Computed values

We ran PBEsol on O3-NaScO2 [R-3m] (at 8 GPa) and found that its computed lowest direct bandgap is 4.748 eV. When LiF [Fm-3m] (+1.5% uniaxial strain along [001]) is calculated with GW (G₀W₀@PBE), the computed lowest direct bandgap is 13.42 eV. When unstrained LiF (Fm-3m) is measured, the band gap is 14.2 eV. We ran PBE0 on zinc-blende gallium antimonide ([111] axis strained by +2.25%, remaining dimensions unchanged) and found that its computed lowest direct bandgap is 1.284 eV. Experimentally, unstrained GaSb (sphalerite, F-43m) has a band gap of 0.72 eV (at Γ). When In2AlAs3 [#119] is calculated with PBE0, the computed lowest direct bandgap is 1.712 eV.